DFT results

| Crystal | Symmetry | System | Functional | Remark | E_seg per Ru atom (bulk → relaxed cleavage surface, negative values weaken cohesion) [eV] | Change in relaxed work of separation ΔW_sep/W_sep,0 relative to the pure crystal [%] |
|---|---|---|---|---|---|---|
| Cu | Fm-3m | cleavage through a sheet of Ru on Cu sites in the (100) plane, 3.92 Ru per nm² or 1 per 4 primitive cells of the plane, neutral cell, cut between atomic planes 1.79 Å apart | RPBE on rescaled r2SCAN geometries | the same calculation in r2SCAN missed its lab check; may be of another magnetic state | 0.68 | 16.2 |